Computed values

Compound  Case  Functional  Bader atomic charge q(Ir) in the electronic ground state [e]  Bader charge on core-ionised Ir, counting the hole's positive charge [e]
Ir(111) (clean surface)  surface Ir atom (bonded to 9 Ir, and to 2 C of the adsorbate; 0.1 Å above the adsorbate-free surface's top heavy atom; one of 2 alike) beside intact adsorbed benzene, adsorption density 0.98 nm⁻²  r2SCAN on r2SCAN+rVV10 geometries  0.05  -0.11